Simulation summary

Crystal; Symmetry; Theory; Theoretical minimum direct band gap [eV]
BaTeS3; Pnma, No. 62; HSE06; 2.95